HSE run on CrVMoO6 in P42nm finished: magnitude of the largest Cr magnetic moment within atomic spheres = 2.43 Bohr magnetons, magnitude of the largest V magnetic moment within atomic spheres = 0.89 Bohr magnetons, magnitude of the largest Mo magnetic moment within atomic spheres = 0.58 Bohr magnetons
HSE run on tetragonal FeMg30O32V in #123 finished: magnitude of the largest Fe magnetic moment within atomic spheres = 3.45 Bohr magnetons, magnitude of the largest V magnetic moment within atomic spheres = 2.23 Bohr magnetons
HSE run on KFeTc2O8 in C2/m finished: magnitude of the largest Fe magnetic moment within atomic spheres = 3.48 Bohr magnetons, magnitude of the largest Tc magnetic moment within atomic spheres = 0.21 Bohr magnetons
HSE run on Ba5(O2)(PO4)3 in P63/m finished: magnitude of the largest O magnetic moment within atomic spheres = 0.30 Bohr magnetons
HSE run on cubic BiBrCu6O8 in #225 finished: magnitude of the largest Cu magnetic moment within atomic spheres = 0.71 Bohr magnetons
HSE run on Mn2UPuO8 in Cmmm finished: magnitude of the largest Mn magnetic moment within atomic spheres = 3.73 Bohr magnetons, magnitude of the largest Pu magnetic moment within atomic spheres = 2.88 Bohr magnetons, magnitude of the largest U magnetic moment within atomic spheres = 0.17 Bohr magnetons, magnitude of the largest O magnetic moment within atomic spheres = 0.17 Bohr magnetons
HSE run on orthorhombic FeLa3LiO8Sr in #38 finished: magnitude of the largest Fe magnetic moment within atomic spheres = 3.15 Bohr magnetons, magnitude of the largest O magnetic moment within atomic spheres = 0.14 Bohr magnetons
HSE run on GaCrF6 in R-3 finished: magnitude of the largest Cr magnetic moment within atomic spheres = 2.44 Bohr magnetons
HSE run on orthorhombic F6FrMgNi in #74 finished: magnitude of the largest Ni magnetic moment within atomic spheres = 0.84 Bohr magnetons
HSE run on monoclinic Ag5Al2F12 in #12 finished: magnitude of the largest Ag magnetic moment within atomic spheres = 0.57 Bohr magnetons
HSE run on rhombohedral Mn3O8Pt in #166 finished: magnitude of the largest Mn magnetic moment within atomic spheres = 2.74 Bohr magnetons
HSE run on cubic CeF6Fr2Tl in #225 finished: magnitude of the largest Ce magnetic moment within atomic spheres = 0.93 Bohr magnetons
HSE run on monoclinic Ag2F9HgK3 in #12 finished: magnitude of the largest Ag magnetic moment within atomic spheres = 0.59 Bohr magnetons, magnitude of the largest F magnetic moment within atomic spheres = 0.10 Bohr magnetons
HSE run on BaNiP2O7 in P-1 finished: magnitude of the largest Ni magnetic moment within atomic spheres = 1.72 Bohr magnetons
HSE run on monoclinic Ca2Cl8CrNa in #10 finished: magnitude of the largest Cr magnetic moment within atomic spheres = 2.77 Bohr magnetons
HSE run on tetragonal AuFeI4 in #82 finished: magnitude of the largest Fe magnetic moment within atomic spheres = 3.86 Bohr magnetons, magnitude of the largest I magnetic moment within atomic spheres = 0.11 Bohr magnetons